Simulation summary

InAlSb2 in P-4m2, No. 115, biaxial ε_∥ = -0.8%, (001) plane by DFT (PBEsol) -> theoretical band gap 0.47 eV
Ag8CuNi in Cmmm, +3% biaxial strain in the (001) plane, other dimensions held by r2SCAN meta-GGA -> theoretical band gap 0.00 eV
ScGa2AlN4 in Amm2, No. 38, uniaxial [100] strain of +1.5%, laterally clamped by HSE06 hybrid DFT -> theoretical band gap 3.53 eV
TiRu2P2 in I4/mmm, No. 139 by HSE06 hybrid DFT -> theoretical band gap 0.00 eV
ZnLuGaSe2STe in P1 by HSE06 hybrid DFT -> theoretical band gap 2.92 eV
AlB2PAs2 in Imm2, +2% uniaxial strain along [010] by AK13 -> theoretical band gap 1.67 eV
AsCrF6 in R-3 by r2SCAN50 -> theoretical band gap 8.34 eV
Mg3CdSe4 in P-43m, No. 215 by r2SCAN meta-GGA -> theoretical band gap 2.61 eV
CsKRb2Li4Te4 in I4mm, No. 107, biaxial ε_∥ = -0.75%, (001) plane by mBJ -> theoretical band gap 3.70 eV
TiZrSSe3 in P1, No. 1 by r2SCAN+D3(BJ) -> theoretical band gap 0.24 eV
NaBaAgSnSe4 in I-4, No. 82 by LDA (VWN) -> theoretical band gap 0.58 eV
Pb3GeSi10 in R3m, No. 160, in the Sn3GeSi10 lattice by r2SCAN meta-GGA -> theoretical band gap 0.00 eV
AgCuCdSiSe4 in I-4, +1.2% uniaxial strain along [110] by HSE06 hybrid DFT -> theoretical band gap 1.35 eV
Ru2PdSi2 in P4/mbm, No. 127 by PBEsol+DMFT -> theoretical band gap 0.00 eV
VRu2Cd in Fm-3m, No. 225, at 10 GPa by HSE06 hybrid DFT -> theoretical band gap 0.00 eV
SrCaO2 in R-3m by DFT (PBEsol) -> theoretical band gap 3.29 eV